Computed values

Q: What does HSE give for orthorhombic Ag$_2$BaSnZn in #44?
A: The density of states within about 0.2 eV of the Fermi level is 0.291 states/eV per atom.